monoclinic CdMnSeTe [Cm]; DFT (PBEsol); magnetic moment: 1.2 μB/atom
orthorhombic Cd$_{2}$NiGaO$_{5}$ [Ima2]; r2SCAN meta-GGA; magnetic moment: 0.1 μB/atom
Fe2AsI, sheet; DFT (PBEsol); magnetic moment: 1.3 μB/atom
trigonal HfV$_{4}$S$_{5}$Se$_{5}$ [P3m1], at a pressure of 2 GPa; PBE+D3(BJ) (remark: doubtful); magnetic moment: 0.2 μB/atom
SnSiCrO6 [R3]; rev-vdW-DF2; magnetic moment: 0.2 μB/atom
tetragonal Fe$_{2}$CoNi [P4/mmm], under biaxial strain of +1% in the (001) plane, other dimensions fixed; DFT (PBEsol); magnetic moment: 2.0 μB/atom
orthorhombic Fe$_{3}$CoNi [Fmm2]; DFT (PBEsol); magnetic moment: 2.0 μB/atom
orthorhombic FeBiGaO$_{4}$ [Imma]; PBE+U; magnetic moment: 0.0 μB/atom
spinel CdCr2Se4 [Fd-3m], -1% uniaxial strain along [111]; DFT (PBE); magnetic moment: 0.9 μB/atom [observed: unstrained CdCr2Se4 (spinel, Fd-3m): saturation moment per atom 0.86 μB (4.2 K)]
orthorhombic BaCuO$_{2}$ [Pmma]; r2SCAN+rVV10; magnetic moment: 0.2 μB/atom
Ru2FeV [Fm-3m]; DFT (PBE); magnetic moment: 1.1 μB/atom
tetragonal Ba$_{2}$MnReSb$_{4}$ [I-4m2], [110] axis strained uniaxially by +1.5%; DFT (PBE); magnetic moment: 0.3 μB/atom
Cs2LiCrF6 [P-3m1]; r2SCAN meta-GGA; magnetic moment: 0.3 μB/atom
FeOs2VO8 [Cmcm]; PBE+U; magnetic moment: 0.4 μB/atom
cubic VTiSi [F-43m]; DFT (PBEsol); magnetic moment: 1.1 μB/atom
Ca2HfRuO6 [C2/m, no. 12]; HSEsol; magnetic moment: 0.2 μB/atom